Computed values

| crystal | symmetry | system | method | remark | result | observed |
|---|---|---|---|---|---|---|
| alpha-UH2O4 | - | +3% biaxial strain in the (100) plane, other dimensions held | DFT (r2SCAN) | doubtful | hole effective mass (harmonic mean over directions) 1.961 m₀ | - |
| HgZn3MnZr | R3m, No. 160 | - | PBEsol+DMFT | - | calculated bandgap 0.0 eV | - |
| In4Ga3N6Sb | R3m | - | SevenNet-l3i5 (machine-learned potential) | - | C44 19.63 GPa; Poisson's ratio from the Hill-averaged bulk and shear moduli 0.365; longitudinal wave speed cL in a polycrystal 4.707 km s⁻¹; speed of sound (shear waves, polycrystal) 2.170 km s⁻¹; Debye characteristic temperature from elastic data 287.4 K | - |
| tetragonal InAgS2 | - | - | hybrid DFT (HSE06) | - | calculated smallest valence-to-conduction band gap at the same k-point 1.495 eV | band gap 1.91 eV (chalcopyrite, 300 K, direct, photoconductivity) |